First-principles data

formula	space group	case	functional	result	lab value
NbSiC2	P63mc	neutral Si vacancy, 32-atom cell	DFT-PBE	mean outward shift of the defect site's first shell of neighbours 0.201 Å; largest shift of a host atom 0.255 Å	-
wurtzite GaP(10-10) surface	-	t_film = 13.3 Å	HSE06@PBE	electron affinity 3.6 eV	GaP (cubic, F-43m): electron affinity = 4 eV